Calculated properties

With HSE06 on r2SCAN geometries, we obtain for an In atom (neighbours O at 2.03, 2.12, 2.13, 2.18 and 2.29 Å; nearest metal Ga at 3.13 Å; 4.57 Å from the defect) at an O vacancy holding one H (charge 0; as H on metal; the missing O was bonded to 2 In and 1 Ga; nearest metals Ga at 1.9 Å, In at 2.0 Å, In at 2.3 Å, Ga at 3.3 Å and Zn at 3.4 Å) in amorphous In-Ga-Zn-O (In:Ga:Zn = 3:2:1) (remark: not checked against measurements; a learned potential made the glass; it may ionize in a larger cell; this method's Ga and In couplings were 30 to 70% too small in two measured radicals; the isotropic part lacks core polarization; this form is never the stable one in HSE06) an isotropic hyperfine constant A_iso of ¹¹⁵In of 87.0 MHz, a principal value of A(¹¹⁵In) with the smallest magnitude of 84.0 MHz, a principal value of A(¹¹⁵In) with the second-largest magnitude of 85.0 MHz and a principal ¹¹⁵In hyperfine coupling constant of greatest magnitude of 93.0 MHz.
With LAK on r2SCAN geometries, we obtain for an In atom (neighbours O at 2.10, 2.10, 2.12, 2.22 and 2.33 Å; nearest metal Zn at 2.95 Å; 2.51 Å from the defect) at an O vacancy (charge +1; the missing O was bonded to 1 In and 3 Ga; nearest metals Ga at 2.0 Å, Ga at 2.3 Å, Ga at 2.4 Å, In at 2.5 Å and Ga at 3.7 Å) in amorphous form of InGaZnO₄ (remark: not checked against measurements; a learned potential made the glass; it may ionize in a larger cell; the isotropic part lacks core polarization; this form is never the stable one in HSE06) an isotropic hyperfine constant A_iso of ¹¹⁵In of 84.0 MHz, a principal value of A(¹¹⁵In) with the smallest magnitude of 81.0 MHz, a principal value of A(¹¹⁵In) with the second-largest magnitude of 82.0 MHz and a principal ¹¹⁵In hyperfine coupling constant of greatest magnitude of 90.0 MHz.
With HSE06 on r2SCAN geometries, we obtain for an In atom (neighbours O at 2.11, 2.14, 2.15, 2.18 and 2.20 Å; nearest metal In at 3.13 Å; 2.02 Å from the defect) at an O vacancy (charge +1; the missing O was bonded to 3 In; nearest metals In at 2.0 Å, In at 2.0 Å, In at 2.2 Å, Ga at 3.5 Å and Zn at 3.7 Å) in amorphous In-Ga-Zn-O (In:Ga:Zn = 3:1:2) (remark: not checked against measurements; a learned potential made the glass; this method's Ga and In couplings were 30 to 70% too small in two measured radicals; the isotropic part lacks core polarization; this form is never the stable one in HSE06) an isotropic hyperfine constant A_iso of ¹¹⁵In of 839 MHz, a principal value of A(¹¹⁵In) with the smallest magnitude of 801 MHz, a principal value of A(¹¹⁵In) with the second-largest magnitude of 805 MHz and a principal ¹¹⁵In hyperfine coupling constant of greatest magnitude of 911 MHz.
With HSE06 on r2SCAN geometries, we obtain for an In atom (neighbours O at 2.12, 2.14, 2.22, 2.26, 2.29 and 2.40 Å; nearest metal In at 3.08 Å; 4.91 Å from the defect) at an O vacancy (charge +1; the missing O was bonded to 1 In and 2 Ga; nearest metals Ga at 1.7 Å, Ga at 1.8 Å, In at 2.5 Å, In at 3.5 Å and In at 3.8 Å) in indium gallium oxide (amorphous, 1 In per 1 Ga) (remark: not checked against measurements; a learned potential made the glass; this method's Ga and In couplings were 30 to 70% too small in two measured radicals; the isotropic part lacks core polarization; this form is never the stable one in HSE06) an isotropic hyperfine constant A_iso of ¹¹⁵In of 136 MHz, a principal value of A(¹¹⁵In) with the smallest magnitude of 134 MHz, a principal value of A(¹¹⁵In) with the second-largest magnitude of 134 MHz and a principal ¹¹⁵In hyperfine coupling constant of greatest magnitude of 141 MHz.
Calculations on an In atom (neighbours O at 2.10, 2.16, 2.16, 2.16, 2.27 and 2.28 Å; nearest metal Ga at 3.26 Å; 5.2 Å from the defect) at an O vacancy (charge +1; the missing O was bonded to 1 In and 2 Ga; nearest metals Ga at 1.7 Å, In at 2.0 Å, Ga at 2.4 Å, Zn at 2.7 Å and Ga at 3.6 Å) in amorphous In-Ga-Zn-O (In:Ga:Zn = 1:2:1) with HSE06 on r2SCAN geometries (remark: not checked against measurements; a learned potential made the glass; this method's Ga and In couplings were 30 to 70% too small in two measured radicals; the isotropic part lacks core polarization; this form is never the stable one in HSE06) yield an isotropic hyperfine constant A_iso of ¹¹⁵In of 41.5 MHz, a principal value of A(¹¹⁵In) with the smallest magnitude of 38.9 MHz, a principal value of A(¹¹⁵In) with the second-largest magnitude of 39.2 MHz and a principal ¹¹⁵In hyperfine coupling constant of greatest magnitude of 46.3 MHz.
Calculations on an In atom (neighbours O at 2.07, 2.14, 2.24, 2.24, 2.26 and 2.33 Å; nearest metal In at 3.20 Å; 5.22 Å from the defect) at an O vacancy (charge +1; the missing O was bonded to 3 In; nearest metals In at 2.0 Å, In at 2.1 Å, In at 2.5 Å, In at 3.4 Å and In at 3.7 Å) in amorphous form of In₂O₃ with LAK on r2SCAN geometries (remark: not checked against measurements; a learned potential made the glass; the isotropic part lacks core polarization; this form is never the stable one in HSE06) yield an isotropic hyperfine constant A_iso of ¹¹⁵In of 48.0 MHz, a principal value of A(¹¹⁵In) with the smallest magnitude of 46.1 MHz, a principal value of A(¹¹⁵In) with the second-largest magnitude of 46.3 MHz and a principal ¹¹⁵In hyperfine coupling constant of greatest magnitude of 51.6 MHz.
Calculations on an In atom (neighbours O at 2.06, 2.07, 2.07 and 2.07 Å; nearest metal Zn at 3.12 Å; 2.58 Å from the defect) at an O vacancy (charge +1; the missing O was bonded to 2 In and 1 Ga; nearest metals In at 2.1 Å, Ga at 2.5 Å, In at 2.6 Å, Zn at 3.1 Å and In at 4.0 Å) in amorphous In-Ga-Zn oxide (In:Ga:Zn = 1:1:2) with HSE06 on r2SCAN geometries (remark: not checked against measurements; a learned potential made the glass; this method's Ga and In couplings were 30 to 70% too small in two measured radicals; the isotropic part lacks core polarization; this form is never the stable one in HSE06) yield an isotropic hyperfine constant A_iso of ¹¹⁵In of 174 MHz, a principal value of A(¹¹⁵In) with the smallest magnitude of 157 MHz, a principal value of A(¹¹⁵In) with the second-largest magnitude of 158 MHz and a principal ¹¹⁵In hyperfine coupling constant of greatest magnitude of 208 MHz.
With LAK on r2SCAN geometries, we obtain for an In atom (neighbours O at 2.13, 2.13, 2.14, 2.20, 2.23 and 2.27 Å; nearest metal Ga at 2.99 Å; 2.83 Å from the defect) at interstitial H (charge 0; as H on metal; nearest metals Ga at 2.2 Å, In at 2.8 Å, Ga at 2.8 Å, Ga at 3.0 Å and Ga at 3.1 Å) in indium gallium oxide (amorphous, 1 In per 5 Ga) (remark: a learned potential made the glass; the structure isn't a minimum in HSE06; the isotropic part lacks core polarization; this form is never the stable one in HSE06) an isotropic hyperfine constant A_iso of ¹¹⁵In of -52.4 MHz, a principal value of A(¹¹⁵In) with the smallest magnitude of -51.2 MHz, a principal value of A(¹¹⁵In) with the second-largest magnitude of -51.5 MHz and a principal ¹¹⁵In hyperfine coupling constant of greatest magnitude of -54.6 MHz.
With LAK on r2SCAN geometries, we obtain for an In atom (neighbours O at 2.07, 2.09, 2.16 and 2.51 Å; nearest metal Ga at 2.96 Å; 2.2 Å from the defect) at an O vacancy holding one H (charge 0; as H on metal; the missing O was bonded to 2 In, 1 Ga and 1 Zn; nearest metals Zn at 2.1 Å, In at 2.2 Å, In at 2.2 Å, Ga at 2.2 Å and Zn at 3.4 Å) in amorphous In-Ga-Zn-O (In:Ga:Zn = 2:1:3) (remark: not checked against measurements; a learned potential made the glass; the isotropic part lacks core polarization; this form is never the stable one in HSE06) an isotropic hyperfine constant A_iso of ¹¹⁵In of 1309 MHz, a principal value of A(¹¹⁵In) with the smallest magnitude of 1230 MHz, a principal value of A(¹¹⁵In) with the second-largest magnitude of 1237 MHz and a principal ¹¹⁵In hyperfine coupling constant of greatest magnitude of 1460 MHz.
With r²SCAN, we obtain for an In atom (neighbours O at 2.06, 2.07, 2.23 and 2.26 Å; nearest metal In at 2.89 Å; 2.14 Å from the defect) with the most spin in its sphere at an O vacancy (charge +1; the missing O was bonded to 3 In; nearest metals In at 2.1 Å, In at 2.1 Å, In at 2.5 Å, Zn at 2.9 Å and In at 3.3 Å) in amorphous In-Ga-Zn-O (In:Ga:Zn = 4:2:3) (remark: not checked against measurements; a learned potential made the glass; it may ionize in a larger cell; this method's Ga and In couplings were 30 to 70% too small in two measured radicals; the isotropic part lacks core polarization; this form is never the stable one in HSE06) an isotropic hyperfine constant A_iso of ¹¹⁵In of 1911 MHz, a principal value of A(¹¹⁵In) with the smallest magnitude of 1872 MHz, a principal value of A(¹¹⁵In) with the second-largest magnitude of 1880 MHz and a principal ¹¹⁵In hyperfine coupling constant of greatest magnitude of 1980 MHz.
With r²SCAN, we obtain for an In atom (neighbours O at 2.11, 2.13, 2.15, 2.18 and 2.19 Å; nearest metal In at 3.01 Å; 2.7 Å from the defect) at an O vacancy (charge +1; the missing O was bonded to 3 In; nearest metals In at 1.8 Å, In at 2.3 Å, In at 2.7 Å, In at 3.8 Å and In at 3.9 Å) in amorphous In-Ga-Zn-O (In:Ga:Zn = 4:1:1) (remark: not checked against measurements; a learned potential made the glass; it may ionize in a larger cell; this method's Ga and In couplings were 30 to 70% too small in two measured radicals; the isotropic part lacks core polarization; this form is never the stable one in HSE06) an isotropic hyperfine constant A_iso of ¹¹⁵In of 203 MHz, a principal value of A(¹¹⁵In) with the smallest magnitude of 196 MHz, a principal value of A(¹¹⁵In) with the second-largest magnitude of 196 MHz and a principal ¹¹⁵In hyperfine coupling constant of greatest magnitude of 216 MHz.
With LAK on r2SCAN geometries, we obtain for an In atom (neighbours O at 2.07, 2.16, 2.29 and 2.63 Å; nearest metal Zn at 3.20 Å; 2.04 Å from the defect) with the most spin in its sphere at an O vacancy (charge +1; the missing O was bonded to 1 In and 2 Zn; nearest metals In at 2.0 Å, Zn at 2.5 Å, Zn at 2.9 Å, Zn at 2.9 Å and Zn at 3.0 Å) in amorphous In-Ga-Zn-O (In:Ga:Zn = 1:3:6) (remark: not checked against measurements; a learned potential made the glass; it may ionize in a larger cell; the isotropic part lacks core polarization; this form is never the stable one in HSE06) an isotropic hyperfine constant A_iso of ¹¹⁵In of 5866 MHz, a principal value of A(¹¹⁵In) with the smallest magnitude of 5784 MHz, a principal value of A(¹¹⁵In) with the second-largest magnitude of 5789 MHz and a principal ¹¹⁵In hyperfine coupling constant of greatest magnitude of 6025 MHz.
Calculations on an In atom (neighbours O at 2.03, 2.11, 2.13 and 2.18 Å; nearest metal In at 3.23 Å; 2.34 Å from the defect) at an O vacancy (charge +1; the missing O was bonded to 3 In; nearest metals In at 2.0 Å, In at 2.0 Å, In at 2.3 Å, Zn at 3.4 Å and Zn at 3.5 Å) in indium zinc oxide (amorphous, 5 In per 1 Zn) with LAK on r2SCAN geometries (remark: not checked against measurements; a learned potential made the glass; it may ionize in a larger cell; the isotropic part lacks core polarization; this form is never the stable one in HSE06) yield an isotropic hyperfine constant A_iso of ¹¹⁵In of 341 MHz, a principal value of A(¹¹⁵In) with the smallest magnitude of 331 MHz, a principal value of A(¹¹⁵In) with the second-largest magnitude of 332 MHz and a principal ¹¹⁵In hyperfine coupling constant of greatest magnitude of 360 MHz.
With LAK on r2SCAN geometries, we obtain for an In atom (neighbours O at 2.21, 2.27, 2.27, 2.29, 2.30, 2.33 and 2.34 Å; nearest metal Zn at 2.93 Å; 4.65 Å from the defect) at an O vacancy (charge +1; the missing O was bonded to 1 In and 3 Zn; nearest metals In at 1.7 Å, Zn at 2.2 Å, Zn at 2.4 Å, Zn at 2.9 Å and Zn at 3.3 Å) in indium zinc oxide (amorphous, 1 In per 1 Zn) (remark: not checked against measurements; a learned potential made the glass; it may ionize in a larger cell; the isotropic part lacks core polarization; this form is never the stable one in HSE06) an isotropic hyperfine constant A_iso of ¹¹⁵In of 55.7 MHz, a principal value of A(¹¹⁵In) with the smallest magnitude of 54.9 MHz, a principal value of A(¹¹⁵In) with the second-largest magnitude of 55.0 MHz and a principal ¹¹⁵In hyperfine coupling constant of greatest magnitude of 57.2 MHz.
With HSE06 on r2SCAN geometries, we obtain for an In atom (neighbours O at 2.05, 2.13, 2.14, 2.21, 2.34 and 2.41 Å; nearest metal In at 3.09 Å; 5.46 Å from the defect) at an O vacancy (charge +1; the missing O was bonded to 2 In and 1 Ga; nearest metals Ga at 1.9 Å, In at 2.1 Å, In at 2.7 Å, Ga at 3.5 Å and Ga at 3.5 Å) in indium gallium oxide (amorphous, 1 In per 2 Ga) (remark: not checked against measurements; a learned potential made the glass; this method's Ga and In couplings were 30 to 70% too small in two measured radicals; the isotropic part lacks core polarization; this form is never the stable one in HSE06) an isotropic hyperfine constant A_iso of ¹¹⁵In of 24.3 MHz, a principal value of A(¹¹⁵In) with the smallest magnitude of 22.8 MHz, a principal value of A(¹¹⁵In) with the second-largest magnitude of 23.0 MHz and a principal ¹¹⁵In hyperfine coupling constant of greatest magnitude of 27.2 MHz.
With HSE06 on r2SCAN geometries, we obtain for an In atom (neighbours O at 2.08, 2.09, 2.10 and 2.10 Å; nearest metal Zn at 3.19 Å; 4.7 Å from the defect) at an O vacancy (charge +1; the missing O was bonded to 1 In, 1 Ga and 1 Zn; nearest metals Ga at 1.7 Å, Zn at 2.0 Å, In at 2.1 Å, In at 3.3 Å and Zn at 3.4 Å) in amorphous In-Ga-Zn-O (In:Ga:Zn = 2:1:2) (remark: not checked against measurements; a learned potential made the glass; the structure isn't a minimum in HSE06; this method's Ga and In couplings were 30 to 70% too small in two measured radicals; the isotropic part lacks core polarization; this form is never the stable one in HSE06) an isotropic hyperfine constant A_iso of ¹¹⁵In of 45.1 MHz, a principal value of A(¹¹⁵In) with the smallest magnitude of 43.1 MHz, a principal value of A(¹¹⁵In) with the second-largest magnitude of 43.3 MHz and a principal ¹¹⁵In hyperfine coupling constant of greatest magnitude of 49.0 MHz.